{"compound": "SnPbS2", "space_group": "Imma", "method": "GGA-PBE", "relative energy vs. P4/mmm ordering [meV/atom]": -0.578}
{"compound": "Sn3PbSeS3", "space_group": "Immm", "method": "r²SCAN", "relative energy vs. P4/mmm ordering [meV/atom]": -8.746}
{"compound": "ordered Sc0.5Ga0.5N", "space_group": "R-3m", "method": "GGA-PBEsol", "relative energy vs. P4/mmm ordering [meV/atom]": -58.31}
{"compound": "CaMgO2", "space_group": "Imma", "method": "SevenNet-0 (machine-learned potential)", "relative energy vs. P4/mmm ordering [meV/atom]": -31.58}
{"compound": "ordered Sc0.5Al0.5N", "space_group": "R-3m", "method": "r²SCAN", "remark": "doubtful: it includes the strain energy of another functional's geometry", "relative energy vs. P4/mmm ordering [meV/atom]": -115.9}
{"compound": "ordered Zr0.75Ti0.25N", "space_group": "Imma", "method": "PET-OMAD-S (machine-learned potential)", "relative energy vs. P4/mmm ordering [meV/atom]": -0.170}
{"compound": "NiIr", "space_group": "Fd-3m", "method": "MS2", "remark": "doubtful: it includes the strain energy of another functional's geometry", "relative energy vs. P4/mmm ordering [meV/atom]": -35.10}
{"compound": "ordered Al0.5In0.5", "space_group": "Fd-3m", "method": "r²SCAN+rVV10", "remark": "doubtful: it includes the strain energy of another functional's geometry", "relative energy vs. P4/mmm ordering [meV/atom]": 9.838}
{"compound": "Hf2TaNbC4", "space_group": "Imm2", "method": "GGA-PBE", "remark": "doubtful", "relative energy vs. P4/mmm ordering [meV/atom]": 1.443}
{"compound": "CsSnI2Br", "space_group": "Imma", "system": "atomic ordering with C2/m symmetry", "method": "GGA-PBE", "remark": "doubtful: it includes the strain energy of another functional's geometry", "relative energy vs. P4/mmm ordering [meV/atom]": 2.247}
{"compound": "ordered Sn0.75Ge0.25Se", "space_group": "Imma", "method": "r²SCAN", "remark": "doubtful: the cells may differ in a second way, such as a distortion that only some of them made, so their differences needn't come from the stated change", "relative energy vs. P4/mmm ordering [meV/atom]": -13.12}
{"compound": "ordered LiBr0.5Cl0.5", "space_group": "R-3m", "method": "GGA-PBEsol", "relative energy vs. P4/mmm ordering [meV/atom]": -5.767}
{"compound": "Hf2RuNi", "space_group": "Immm", "method": "GGA-PBE", "remark": "doubtful", "relative energy vs. P4/mmm ordering [meV/atom]": 16.52}
{"compound": "ZrNbN2", "space_group": "R-3m", "method": "GGA-PBEsol", "remark": "doubtful", "relative energy vs. P4/mmm ordering [meV/atom]": -25.74}
{"compound": "ordered PbS0.75Se0.25", "space_group": "I4/mmm", "method": "GGA-PBE", "remark": "doubtful: it includes the strain energy of another functional's geometry", "relative energy vs. P4/mmm ordering [meV/atom]": 0.683}
{"compound": "CsPbBr2I", "space_group": "P4/mmm", "system": "atomic ordering with Pmmm symmetry", "method": "PET-OMat-S (machine-learned potential)", "relative energy vs. P4/mmm ordering [meV/atom]": -0.164}
{"compound": "ordered Zr0.25Ti0.75N", "space_group": "I4/mmm", "method": "GFN1-xTB (tight binding)", "relative energy vs. P4/mmm ordering [meV/atom]": -123.6}
{"compound": "Cd3SnTe4", "space_group": "Imma", "method": "TPSS", "remark": "doubtful: it includes the strain energy of another functional's geometry", "relative energy vs. P4/mmm ordering [meV/atom]": -8.024}
{"compound": "ordered PbS0.5Se0.5", "space_group": "R-3m", "method": "GGA-PBEsol", "relative energy vs. P4/mmm ordering [meV/atom]": -9.581}
{"compound": "HfNbC2", "space_group": "Fd-3m", "method": "r²SCAN", "remark": "doubtful: it includes the strain energy of another functional's geometry", "relative energy vs. P4/mmm ordering [meV/atom]": -16.44}
{"compound": "Li2SrTaNbO7", "space_group": "I4mm", "method": "GGA-PBE", "remark": "doubtful: it includes the strain energy of another functional's geometry", "relative energy vs. P4/mmm ordering [meV/atom]": -0.496}
{"compound": "ordered Mg0.75Zn0.25O", "space_group": "Imma", "method": "rigid-ion Morse (force field)", "relative energy vs. P4/mmm ordering [meV/atom]": -0.316}